{"formula": "In6AlPAs6", "sg": "Imm2", "case": "neutral P interstitial, 28-atom cell", "xc": "PBEsol0", "calculated occupied-unoccupied gap [eV]": 0.000}
{"formula": "ZrO2", "sg": "P42/nmc", "case": "Rh substituting for Zr, 1 in 16", "xc": "r²SCAN+rVV10", "calculated occupied-unoccupied gap [eV]": 0.957}